First-principles data

gamma-P3N5, Ge_P (4-fold site), 1 in 12
functional: r2SCAN+rVV10
calculated maximum bandgap in the neighbourhood of the Fermi energy: 3.210 eV
calculated HOMO-LUMO gap: 0.000 eV
measured: P3N5 (amorphous): optical gap 5.1 eV (film, approximate value)